Simulation summary

an O vacancy with added F near the interface of SiO2 on 4H-SiC(11-20) (0.6 Å into the amorphous SiO2 from interface 1) was studied in HISS (remark: one site in one model; the same calculation in HSE06 missed its lab check), where its transition level above valence band of 4H-SiC (+1/-1) equals 2.77 eV.